We ran r2SCAN+D3(BJ) on Te substituting for S (site 1 of 5) in Cs2Ba3Cu2Sb2S10 (P-1) (1 in 20) (remark: doubtful: it includes the strain energy of another functional's geometry) and found that its ΔE_sub is 1.03 eV. We ran GGA-PBEsol on the point defect In(Mn) (next to 4 Co and 4 Mn) in Hg2CuTi-type Mn2CoGa (1 in 16) (remark: doubtful) and found that its ΔE_sub is 1.82 eV. We ran r2SCAN+D3(BJ)-ATM+SOC on the point defect Se(Te) (site 3 of 5) in ordered Mg0.2Hg0.6Zn0.2Te (Cm) (1 in 15) (remark: doubtful: it includes the strain energy of another functional's geometry) and found that its ΔE_sub is -0.10 eV. When the point defect Ga(Ge) (site 3 of 3) in K2Cu3Ge5O14 (P-1) (1 in 5) is calculated with SevenNet-0 (machine-learned potential), the ΔE_sub is 0.25 eV.